Computed values

Within BEEF-vdW, a neutral Ta vacancy (next to 8 Ir and 4 Ta) in Ta3Ir5 [Cmmm] (32-atom cell) is found to have a D(E) averaged from about 0.4 eV below to about 0.4 eV above EF of 0.661 states/eV per atom.
BrSbSr2 [#141] was studied in GW (G0W0 from r2SCAN), where its theoretical smallest valence-to-conduction band gap at the same k-point equals 2.133 eV.
Within r2SCAN+D3(BJ)-ATM, a tellurium-for-selenium substitution (Te(Se)) (site 1 of 4) in SSe2Zn3 [#8] (substituted fraction x = 1/12) is found to have a theoretical largest eigenvalue gap in the neighborhood of the Fermi level of 1.930 eV and a theoretical highest occupied to lowest unoccupied eigenvalue gap of 1.930 eV.
Y2ZrN3 [P-3m1] was studied in r2SCAN meta-GGA, where its enthalpy of formation equals -1.98 eV per atom.